Calculated properties

- Cs3LiTi7O16 (P1), interstitial Cs: r2SCAN with HSE06 band edges (remark: further charges may be stable) emission width at 300 K (hole capture at charge 0) 0.66 eV
- monoclinic calcium aluminum phosphide Ca₃Al₂P₄ (C2/c), carbon-on-phosphorus substitution (CP), at (0.16, 0.09, 0.94), Wyckoff 8f, defect E_form minimized over allowed chemical potentials: r2SCAN with HSE06 band edges formation energy with Fermi level at valence band top (charge +1) 2.81 eV, formation energy with Fermi level at valence band top (charge 0) 2.11 eV, formation energy with Fermi level at valence band top (charge -1) 2.44 eV